DFT results

the aqueous cleavage of the Si-O bond of SiF2-O in the ring SiF2O(SiH2O)2 (a cluster model of strained SiO2) by acid hydrolysis with H3O⁺ (3 further explicit waters, etchant at 1 mol/L, associative path) was studied in ωB97M-V/SMD//B3LYP-D4 (remark: this method missed its lab check; probably too high, as the hydronium must stay beside the bond), where its overall free-energy barrier ΔG‡ (25 °C, largest climb from the reactants or any earlier minimum) equals 78.6 kJ mol⁻¹, its log10 of the reaction rate per bond in 1/s from the Eyring equation at 25 °C with 1 M etchant equals -1.0 and its base-10 logarithm of the second-order rate constant per bond in L/(mol·s) from the Eyring equation at 25 °C and infinite dilution equals -1.0.